According to OFR2, PtZn₃ (P6₃/mmc) has an average DOS within approximately ±0.2 eV of the Fermi level of 0.299 states/eV per atom. According to WC, RuB (P-6m2) has an average DOS within approximately ±0.2 eV of the Fermi level of 0.280 states/eV per atom and an average Fermi velocity of 6.544 10⁵ m/s. According to LAK, Hf2TiTe6 (C2/m) has an average DOS within approximately ±0.2 eV of the Fermi level of 0.255 states/eV per atom. At the r2SCAN level, Ba2AgAu4As3 (P-4m2) (on the lattice of Ba2AgAu4Sb3) shows an average DOS within approximately ±0.2 eV of the Fermi level of 0.332 states/eV per atom. According to r2SCAN, HfZr₂NbN₄ (Pmm2) has an average DOS within approximately ±0.2 eV of the Fermi level of 0.359 states/eV per atom. At the PBEsol level, CuPdAs (F-43m) shows an average DOS within approximately ±0.2 eV of the Fermi level of 0.506 states/eV per atom and an average Fermi velocity of 7.719 10⁵ m/s. According to HSE06, BAs (P6₃/mmc) has an average DOS within approximately ±0.2 eV of the Fermi level of 0.268 states/eV per atom and an average Fermi velocity of 12.73 10⁵ m/s. According to rSCAN, Co4HfNbSi4 (Cmmm) (+2.4% uniaxial strain along [100]) has an average DOS within approximately ±0.2 eV of the Fermi level of 0.470 states/eV per atom. According to HSE06, rock-salt NbC (Fm-3m) (+5.4% shear strain between [110] and [001]) has an average DOS within approximately ±0.2 eV of the Fermi level of 0.289 states/eV per atom, an average Fermi velocity of 9.985 10⁵ m/s, a strain energy per atom of 20.12 meV per atom and a σ_shear of 10.22 GPa. At the PBEsol level, Y2RuNi3 (R-3m) shows an average DOS within approximately ±0.2 eV of the Fermi level of 0.866 states/eV per atom, a Hill shear modulus of 51.77 GPa, an isotropic Young's modulus in the Voigt–Reuss–Hill (VRH) scheme of 138.9 GPa, an elastic stiffness c11 of 214.7 GPa, an elastic stiffness c12 of 112.0 GPa and an elastic stiffness c13 of 106.0 GPa. At the r2SCAN level, Zr₂CSi (Pmc2₁) shows an average DOS within approximately ±0.2 eV of the Fermi level of 0.234 states/eV per atom. According to r2SCAN, SrCaMn₄Ge₄ (Cmmm) has an average DOS within approximately ±0.2 eV of the Fermi level of 0.345 states/eV per atom, a spin polarization around the Fermi energy of 27.67 % and a largest single-site spin moment (m_max) of 3.984 Bohr magnetons. According to r2SCAN+rVV10, CdSn₃O₄ (Amm2) has an average DOS within approximately ±0.2 eV of the Fermi level of 0.033 states/eV per atom. According to PBEsol, L12 NiAu₃ (remark: doubtful) has an average DOS within approximately ±0.2 eV of the Fermi level of 0.614 states/eV per atom and an average Fermi velocity of 4.746 10⁵ m/s. At the PBEsol level, BaPdRhGe₂ (I-4m2) shows an average DOS within approximately ±0.2 eV of the Fermi level of 0.654 states/eV per atom, a Hill shear modulus of 22.90 GPa, an isotropic Young's modulus in the Voigt–Reuss–Hill (VRH) scheme of 61.00 GPa, an elastic stiffness c11 of 111.1 GPa, an elastic stiffness c12 of 44.55 GPa and an elastic stiffness c13 of 58.85 GPa. At the PBEsol level, LaRu₂Si₂N (I4/mmm) (+3% [110] uniaxial strain, lateral dimensions fixed) shows an average DOS within approximately ±0.2 eV of the Fermi level of 0.289 states/eV per atom, a strain energy per atom of 11.26 meV per atom and a uniaxial stress (+ tensile, − compressive) of 7.370 GPa. At the HSE06 level, HfTiCu (I4mm) (under uniaxial strain of +1.5% in the [100] direction) shows an average DOS within approximately ±0.2 eV of the Fermi level of 0.379 states/eV per atom, an average Fermi velocity of 4.160 10⁵ m/s, a strain energy per atom of 1.646 meV per atom and a uniaxial stress (+ tensile, − compressive) of 2.174 GPa. At the HSE06 level, CaZrBi₂ (R-3m) (under uniaxial strain of -1.2% in the [1-100] direction) shows an average DOS within approximately ±0.2 eV of the Fermi level of 0.188 states/eV per atom, an average Fermi velocity of 6.432 10⁵ m/s, a strain energy per atom of 0.759 meV per atom and a uniaxial stress (+ tensile, − compressive) of -0.677 GPa. At the HSE12s level, MoP₂ (Cmc2₁) (under uniaxial strain of -1.5% in the [100] direction) shows an average DOS within approximately ±0.2 eV of the Fermi level of 0.109 states/eV per atom, a strain energy per atom of 3.031 meV per atom and a uniaxial stress (+ tensile, − compressive) of -4.782 GPa. According to optB86b-vdW, Ta₂Pb₂CGe₃ (Pmm2) has an average DOS within approximately ±0.2 eV of the Fermi level of 0.463 states/eV per atom. According to r2SCAN, ScZr4Cd (Cmmm) (remark: doubtful: it relaxed to a cell whose proportions differ from the given one's by over 8%) has an average DOS within approximately ±0.2 eV of the Fermi level of 0.998 states/eV per atom, a Hill shear modulus of 30.63 GPa, an isotropic Young's modulus in the Voigt–Reuss–Hill (VRH) scheme of 81.25 GPa, a Voigt-Reuss-Hill Poisson ratio ν_VRH of 0.326, a polycrystalline P-wave velocity of 4.342 km/s and a polycrystalline transverse sound velocity of 2.204 km/s. According to HSE06, L12 TiIr₃ (Pm-3m) has an average DOS within approximately ±0.2 eV of the Fermi level of 0.494 states/eV per atom and an average Fermi velocity of 5.661 10⁵ m/s. At the LDA level, Co3Si (P63/mmc) (+3% biaxial strain in the (10-10) plane, other dimensions held) shows an average DOS within approximately ±0.2 eV of the Fermi level of 1.237 states/eV per atom, a strain energy per atom of 34.54 meV per atom and a mean in-plane stress σ_∥ (positive = tensile) of 17.76 GPa. At the PBEsol level, Ca₂Rh₃Sb (R-3m) (lattice fixed to that of Ca₂Rh₃As) shows an average DOS within approximately ±0.2 eV of the Fermi level of 0.525 states/eV per atom, an isotropically averaged Drude plasma energy of 3.539 eV, an unscreened plasma energy in the basal plane of 3.147 eV, an intraband plasma energy for polarisation parallel to the c axis of 4.215 eV, a ρ_0λ averaged over transport directions of 17.60 10⁻¹⁶ Ω m² and a ρλ figure of merit for basal-plane transport of 20.35 10⁻¹⁶ Ω m². According to optPBE-vdW, LaZnAs (P6₃/mmc) has an average DOS within approximately ±0.2 eV of the Fermi level of 0.391 states/eV per atom. According to r2SCAN, Mg₄IrAgSn₂ (P-6m2) has an average DOS within approximately ±0.2 eV of the Fermi level of 0.217 states/eV per atom. According to HISS, SrPtZn₂ (R-3m) (lattice fixed to that of SrPtAl₂) has an average DOS within approximately ±0.2 eV of the Fermi level of 0.383 states/eV per atom and an average Fermi velocity of 7.343 10⁵ m/s. At the PBEsol level, MnCu8 (I4/mmm) (on the lattice of MnPt8) shows an average DOS within approximately ±0.2 eV of the Fermi level of 0.437 states/eV per atom, a spin polarization around the Fermi energy of -22.77 % and a largest single-site spin moment (m_max) of 4.085 Bohr magnetons. According to PBEsol+SOC, LaIrCuZn (R3m) (lattice fixed to that of SrIrCuZn) has an average DOS within approximately ±0.2 eV of the Fermi level of 0.539 states/eV per atom. At the r2SCAN+D3(BJ)-ATM level, Ba (Cmcm) shows an average DOS within approximately ±0.2 eV of the Fermi level of 1.180 states/eV per atom and an average Fermi velocity of 3.060 10⁵ m/s. According to optPBE-vdW, BaCuGa3 (I4mm) has an average DOS within approximately ±0.2 eV of the Fermi level of 0.431 states/eV per atom. At the r2SCAN+SOC level, ZrCdGa2 (P4/mmm) shows an average DOS within approximately ±0.2 eV of the Fermi level of 0.280 states/eV per atom.